transition-state theory on rev-vdW-DF2//r2SCAN+rVV10 run on pristine Ru(0001), reaction Ru(tmm)(CO)3 → Ru(tmm)(CO)2* + CO* (Ru(tmm)(CO)3 = tricarbonyl(trimethylenemethane)ruthenium) at a full inhibitor layer of hexanethiol (bound by HexSH → C6H13S* + ½ H2; 5.7 per nm²), less one molecule per cell,, supercell area 1.57 nm², p_gas = 10 Pa (remark: not checked against measurements; from a constrained structure, not a true saddle; the inhibitors move aside, over an unknown barrier; the top may be a constrained point on the way into the layer; with estimated vibrations) finished: log10 of the site-normalised net rate (s⁻¹) at 150 °C, parallel reactions not considered = -12.0, log10 of the site-normalised net rate (s⁻¹) at 250 °C, parallel reactions not considered = -9.9, log10 of the site-normalised net rate (s⁻¹) at 350 °C, parallel reactions not considered = -8.6
transition-state theory on optB88-vdW//r2SCAN+rVV10 run on OH-terminated amorphous HfO2 (6.7 OH nm⁻²), reaction O-H* + Hf(OtBu)4 → O-Hf(OtBu)3* + tBuOH (Hf(OtBu)4 = tetrakis(tert-butoxo)hafnium), supercell area 2.39 nm², p_gas = 10 Pa (remark: r2SCAN+rVV10 missed its lab check on sticking probabilities; includes a surface proton's move; one patch of a glass that a learned potential made) finished: log10 of the site-normalised net rate (s⁻¹) at 150 °C, parallel reactions not considered = 4.1, log10 of the site-normalised net rate (s⁻¹) at 250 °C, parallel reactions not considered = 4.0, log10 of the site-normalised net rate (s⁻¹) at 350 °C, parallel reactions not considered = 4.0, log10 of the site-normalised net rate (s⁻¹) at 450 °C, parallel reactions not considered = 4.0
transition-state theory on rev-vdW-DF2//r2SCAN+rVV10 run on amorphous Al2O3 with 7.2 OH per nm², reaction SiPh(OMe)3 → SiPh(OMe)2* + OMe* (SiPh(OMe)3 = trimethoxy(phenyl)silane), 2.22 nm² cell, gas at 10 Pa (remark: this method missed its lab check on sticking probabilities; a product has no bond to the surface, and might desorb; one patch of a glass that a learned potential made; the product can fall back, so it assumes a further step that takes 1 s; the slab has a lower form; with estimated vibrations) finished: log10 of the site-normalised net rate (s⁻¹) at 150 °C, parallel reactions not considered = -5.5, log10 of the site-normalised net rate (s⁻¹) at 250 °C, parallel reactions not considered = -7.6, log10 of the site-normalised net rate (s⁻¹) at 350 °C, parallel reactions not considered = -9.1, log10 of the site-normalised net rate (s⁻¹) at 450 °C, parallel reactions not considered = -10.1
transition-state theory on r2SCAN+rVV10 run on amorphous SiO2 with 4.1 OH per nm², reaction EtOH → OEt* + H* (by O-H scission, opening one of the surface's Si-O bonds; EtOH = ethanol), 1.45 nm² cell, gas at 10 Pa (remark: this method missed its lab check on sticking probabilities; a lower path may exist; one patch of a glass that a learned potential made; the product can fall back, so it assumes a further step that takes 1 s; the slab has a lower form; with estimated vibrations) finished: log10 of the site-normalised net rate (s⁻¹) at 150 °C, parallel reactions not considered = -4.1, log10 of the site-normalised net rate (s⁻¹) at 250 °C, parallel reactions not considered = -4.8, log10 of the site-normalised net rate (s⁻¹) at 350 °C, parallel reactions not considered = -6.1, log10 of the site-normalised net rate (s⁻¹) at 450 °C, parallel reactions not considered = -7.1
transition-state theory on optB88-vdW//r2SCAN+rVV10 run on pristine Cu(111), reaction Hf(NEtMe)4 → C12H31HfN4* + H* (by C-H scission; Hf(NEtMe)4 = tetrakis(ethylmethylamido)hafnium) at a full inhibitor layer of pyridine (bound by pyridine → C5H4N* + ½ H2; 4.7 per nm²), supercell area 1.48 nm², p_gas = 10 Pa (remark: not checked against measurements; a higher saddle may lie on the way; assumes that the H is carried off; the inhibitors move aside, over an unknown barrier; with estimated vibrations) finished: log10 of the site-normalised net rate (s⁻¹) at 150 °C, parallel reactions not considered = -26.3, log10 of the site-normalised net rate (s⁻¹) at 250 °C, parallel reactions not considered = -22.1, log10 of the site-normalised net rate (s⁻¹) at 350 °C, parallel reactions not considered = -19.2
transition-state theory on r2SCAN+rVV10 run on amorphous Si3N4 with 4.3 NH2 and 4.3 NH per nm², reaction N-H* + MoO2Cl2 → N-MoO2Cl* + HCl at a full inhibitor layer of butylamine (bound by BuNH2 → C4H11N*; 1.7 per nm²), less one molecule per cell,, 1.16 nm² cell, gas at 10 Pa (remark: not checked against measurements; from a constrained structure, not a true saddle; its edge-sharing tetrahedra may be unusually reactive; one patch of a glass that a learned potential made; the products lie above the transition state; the slab has a lower form; with estimated vibrations) finished: log10 of the site-normalised net rate (s⁻¹) at 250 °C, parallel reactions not considered = 4.2, log10 of the site-normalised net rate (s⁻¹) at 400 °C, parallel reactions not considered = 4.2, log10 of the site-normalised net rate (s⁻¹) at 550 °C, parallel reactions not considered = 4.1
transition-state theory on r2SCAN+rVV10 run on pristine W(110), reaction Hf(NMe2)4 → Hf(NMe2)3* + NMe2* (Hf(NMe2)4 = tetrakis(dimethylamido)hafnium) at a full inhibitor layer of benzenethiol (bound by PhSH → C6H5* + S* + ½ H2; 2.0 per nm²), supercell area 1.48 nm², p_gas = 10 Pa (remark: not checked against measurements; the inhibitors move aside, over an unknown barrier; the product can fall back, so it assumes a further step that takes 1 s; with estimated vibrations) finished: log10 of the site-normalised net rate (s⁻¹) at 150 °C, parallel reactions not considered = -10.3, log10 of the site-normalised net rate (s⁻¹) at 250 °C, parallel reactions not considered = -10.3, log10 of the site-normalised net rate (s⁻¹) at 350 °C, parallel reactions not considered = -11.7
transition-state theory on optB88-vdW//r2SCAN+rVV10 run on hydroxylated monoclinic ZrO2(-111), with 4.5 bridging OH per nm², reaction O-H* + Ru(EtCp)2 → O-Ru(EtCp)* + EtCpH (Ru(EtCp)2 = bis(ethylcyclopentadienyl)ruthenium) at a full inhibitor layer of aniline (bound by aniline + OH* → C6H6N* + H2O; 2.3 per nm²), less one molecule per cell,, 1.33 nm² cell, gas at 10 Pa (remark: not checked against measurements; an unconfirmed saddle; the separated products may be too high; with estimated vibrations) finished: log10 of the site-normalised net rate (s⁻¹) at 150 °C, parallel reactions not considered = -14.0, log10 of the site-normalised net rate (s⁻¹) at 250 °C, parallel reactions not considered = -10.1, log10 of the site-normalised net rate (s⁻¹) at 350 °C, parallel reactions not considered = -8.7
transition-state theory on r2SCAN+rVV10 run on TiN(111), with a full layer of O in the places of the next N, and H on one O in three, reaction O-H* + HfCp2Me2 → O-Hf(C5H5)2Me* + CH4 (HfCp2Me2 = bis(cyclopentadienyl)dimethylhafnium), 0.93 nm² cell, gas at 10 Pa (remark: this method missed its lab check on sticking probabilities; a higher saddle may lie on the way) finished: log10 of the site-normalised net rate (s⁻¹) at 150 °C, parallel reactions not considered = 1.4, log10 of the site-normalised net rate (s⁻¹) at 250 °C, parallel reactions not considered = 0.9, log10 of the site-normalised net rate (s⁻¹) at 350 °C, parallel reactions not considered = 0.5, log10 of the site-normalised net rate (s⁻¹) at 450 °C, parallel reactions not considered = 0.3
transition-state theory on r2SCAN+rVV10 run on pristine Mo(110), reaction Mo(NMe2)4 → Mo(NMe2)3* + NMe2* (Mo(NMe2)4 = tetrakis(dimethylamido)molybdenum) at a full inhibitor layer of (dimethylamino)trimethylsilane (bound by SiMe3(NMe2) → SiC5H14N* + ½ H2; 2.0 per nm²), less one molecule per cell,, supercell area 1.54 nm², p_gas = 10 Pa (remark: not checked against measurements; with estimated vibrations) finished: log10 of the site-normalised net rate (s⁻¹) at 150 °C, parallel reactions not considered = 4.2, log10 of the site-normalised net rate (s⁻¹) at 250 °C, parallel reactions not considered = 4.1, log10 of the site-normalised net rate (s⁻¹) at 350 °C, parallel reactions not considered = 4.0
transition-state theory on HSE06-D3(BJ)//r2SCAN+rVV10 run on model native oxide of Cu: Cu2O(100), bridging OH coverage 5.6 per nm², reaction SiMe3(NMe2) → SiMe3* + NMe2* (with further changes of bonds; SiMe3(NMe2) = (dimethylamino)trimethylsilane), supercell area 1.43 nm², p_gas = 10 Pa (remark: r2SCAN+rVV10 missed its lab check on sticking probabilities; other bonds change too; with estimated vibrations) finished: log10 of the site-normalised net rate (s⁻¹) at 150 °C, parallel reactions not considered = -9.5, log10 of the site-normalised net rate (s⁻¹) at 250 °C, parallel reactions not considered = -8.0, log10 of the site-normalised net rate (s⁻¹) at 350 °C, parallel reactions not considered = -7.0, log10 of the site-normalised net rate (s⁻¹) at 450 °C, parallel reactions not considered = -6.3
transition-state theory on rev-vdW-DF2//r2SCAN+rVV10 run on OH-terminated amorphous TiO2 (4.1 OH nm⁻²), reaction O-H* + MoOF4 → O-MoOF3* + HF, supercell area 1.46 nm², p_gas = 10 Pa (remark: this method missed its lab check on sticking probabilities; one patch of a glass that a learned potential made) finished: log10 of the site-normalised net rate (s⁻¹) at 150 °C, parallel reactions not considered = 4.2, log10 of the site-normalised net rate (s⁻¹) at 250 °C, parallel reactions not considered = 3.7, log10 of the site-normalised net rate (s⁻¹) at 350 °C, parallel reactions not considered = 3.0, log10 of the site-normalised net rate (s⁻¹) at 450 °C, parallel reactions not considered = 2.5